Simulation summary

1. ZrCuSn₂ (P4/nmm, no. 129), (100) surface, terminated by ZrCuSn₂ over ZrCuSn₂: r²SCAN γ_surf 1.30 J/m²
2. Sr4Se3S (P4/mmm), interstitial H, in the growth that favours it most: r2SCAN+rVV10 with HSE06 band edges E_form (EF at midgap) 1.73 eV
3. TlUBr₆ (Cc, no. 9): r2SCAN+rVV10 volume per atom 37.3 Å3/atom
4. wurtsalt ZnZrN₂, C_N, 1c site (2/3, 1/3, 0.19): r2SCAN with HSE06 band edges (remark: further charges may be stable) emission FWHM at 300 K for electron capture in charge state 0 0.44 eV
5. Ba₃SrIrO₆ (R3̄c, no. 167), (101̄1) surface, terminated by O over BaSr, from the bulk band edges: HSE IP 2.65 eV
6. β-Zr₂N₂S, (101̄0) surface, terminated by half a layer of S over ZrN, from the bulk band edges: r²SCAN IP 5.31 eV
7. Sr₂GeO₄ (P2₁/c, no. 14), (011) surface, terminated by O over O, O and Ge: r²SCAN outward relaxation of surface O atoms relative to the slab center -0.18 angstrom
8. RhSbAs (P2₁/c, no. 14), Si_As, at the allowed chemical potentials that minimize its formation energy: r2SCAN with HSE06 band edges formation energy at the VBM for charge state 0 1.00 eV, formation energy at the VBM for charge state -1 1.01 eV
9. ZnIrF₆ (R3̄, no. 148), (101̄1) surface, terminated by half a layer of Zn over F, from the bulk band edges: r²SCAN E_vac − E_CBM 6.99 eV
10. Bi₂AsS₂ (C2/m, no. 12), (201̄) surface, terminated by Bi over S: r2SCAN+rVV10 outward relaxation of surface Bi atoms relative to the slab center -0.14 angstrom
11. SnS₂ (Fd3̄m, no. 227), N_S: r2SCAN with HSE06 band edges number of unpaired electrons in the +3 charge state 0.00, number of unpaired electrons in the +2 charge state 1, number of unpaired electrons in the +1 charge state 0.00, number of unpaired electrons in the 0 charge state 1, number of unpaired electrons in the -1 charge state 0.00
12. Y₆CrGe₂S₁₄ (P1, no. 1), (010) surface, terminated by S over S and Y, from the bulk band edges: r²SCAN E_vac − E_CBM 3.76 eV